First-principles data

At the PBEsol level, Y2Co2IrRh (space group C2/m, #12) (remark: not the ground state) shows an electronic DOS in a window of about ±0.4 eV centered on the Fermi energy of 1.024 states/eV per atom, a spin polarization ratio near the Fermi energy of -24.82 %, an isotropic shear modulus μ (Hill approximation) of 57.55 GPa, a Young's modulus E in the Hill approximation of 153.5 GPa, a highest zone-center phonon frequency of the computed cell of 261.3 cm⁻¹ and a maximum local spin moment of 0.751 Bohr magnetons. At the r²SCAN level, the Mo_Sb defect in Sc2SbO2 (space group I4/mmm, #139) (1 out of 5) shows an average distance from the impurity site to the 20 nearest atoms of 3.461 Å and a change in cell volume per atom of 2.712 %. According to r²SCAN, a neutral B-on-As antisite (next to 3 Al and 1 In) in InAl2BAs4 (space group R3m) (32-atom cell) has an average outward displacement of the defect's nearest neighbors of -0.331 Å and a maximum change in position of a host atom of 0.437 Å. At the HSE06 level, a (010) slab of Cu6Zn5Al (space group Cmmm, #65) (film thickness 6.3 Å) (remark: doubtful: it includes the strain energy of another functional's geometry) shows a surface formation energy of 1.2 J m⁻². At the HSE06 level, the Sn_Ge defect (next to 1 Al and 3 Ge) in AlGeP (space group P3m1, #156) (1 out of 8) (remark: doubtful: it includes the strain energy of another functional's geometry) shows a substitution energy E_sub of 0.6 eV. According to HSE06+D3, HRhS2 (space group Pmn21, #31) has a theoretical lowest direct bandgap of 1.700 eV. According to HSE03, a (111) film of CoPt3 (about 11 Å thick, with Ti for the outermost Co) has a theoretical E_gap of 0.0 eV. At the r2SCAN+rVV10 level, Al2S3 (space group Cmc21, #36) shows an electron band mass of 0.55 m_0. According to TM, a (11-20) slab of ordered In0.5Ga1.5NAs (space group P3m1, #156) (film thickness 3.6 Å) has an electron affinity (EA) of 3.5 eV. At the PBEsol level, the Mo_Rh defect in ZnRhF6 (space group R-3, #148) (1 out of 4) shows an electronic DOS in a window of about ±0.4 eV centered on the Fermi energy of 0.631 states/eV per atom, a spin polarization ratio near the Fermi energy of -48.36 %, a net spin magnetization integrated over the cell of 1 Bohr magnetons and a maximum local spin moment of 0.514 Bohr magnetons. At the HSE06 level, the Zr_Bi× defect in Zr4ZnC2Bi (space group P-6m2, #187) (supercell of 32 atoms) shows an electronic DOS in a window of about ±0.4 eV centered on the Fermi energy of 0.507 states/eV per atom. At the LDA level, W2FeB2 (space group P4/mbm, #127) shows an electronic DOS in a window of about ±0.4 eV centered on the Fermi energy of 0.583 states/eV per atom, a spin polarization ratio near the Fermi energy of -34.83 % and a maximum local spin moment of 1.395 Bohr magnetons. According to vdW-DF2, the As_Cu× defect (9-fold site) in CaCu8As4 (space group I4/m, #87) (pure-element reservoirs, 26-atom supercell) (remark: doubtful: it includes the strain energy of another functional's geometry) has a formation energy of 1.8 eV. According to PBEsol, the Sb_Cr defect in CrN (space group I4/mmm, #139) (1 out of 16) has an electronic DOS in a window of about ±0.4 eV centered on the Fermi energy of 0.601 states/eV per atom, a spin polarization ratio near the Fermi energy of 6.70 %, a net spin magnetization integrated over the cell of 2.774 Bohr magnetons and a maximum local spin moment of 2.087 Bohr magnetons. According to PBEsol, the (11-20) surface of Mg2Ag3In (space group P-3m1) (4.7 Å film) has a workfunction of 4.0 eV. According to HSE06, a neutral Sb-on-Pd antisite in Pd2Sn4Sb (space group R-3m) (28-atom cell, from the pure elements) (remark: doubtful: it includes the strain energy of another functional's geometry) has a formation energy of 2.1 eV. At the r2SCAN+SOC level, a (010) slab of PtPd5 (space group C2/m, #12) (film thickness 8.2 Å) (remark: doubtful: it includes the strain energy of another functional's geometry) shows a surface formation energy of 1.8 J m⁻². At the optPBE-vdW level, the Cd_Mg defect in Mg2Pt6B (space group Fm-3m, #225) (1 out of 8) (remark: doubtful: it includes the strain energy of another functional's geometry) shows a substitution energy E_sub of 1.6 eV. At the TM level, CaPd4Bi2 (space group P42/mnm, #136) shows a theoretical E_gap of 0.0 eV. According to WC, the Ru_Ti defect in rock-salt TiC (space group Fm-3m, #225) (1 out of 16) has an electronic DOS in a window of about ±0.4 eV centered on the Fermi energy of 0.302 states/eV per atom. According to SevenNet-0 (machine-learned potential), a (110) slab of Sc2ZrPd (space group P4/mmm, #123) (film thickness 11.6 Å) has a surface formation energy of 1.0 J m⁻². At the HSE06 level, a (100) slab of HfZn8 (space group I4/mmm, #139) (film thickness 8.3 Å) shows an electronic DOS in a window of about ±0.2 eV centered on the Fermi energy of 0.308 states/eV per atom. At the LDA level, Cu5SbAs2Se8 (space group P1, #1) (near configuration) shows an electronic DOS in a window of about ±0.4 eV centered on the Fermi energy of 0.427 states/eV per atom. At the r2SCAN+D3(BJ) level, the Br_Te defect in ordered MoSe1.5Te0.5 (space group P-6m2, #187) (1 out of 6) shows an a of 3.344 Å, a unit-cell parameter c of 26.51 Å, an average distance from the impurity site to the 3 nearest atoms of 2.603 Å and a change in cell volume per atom of -0.964 %.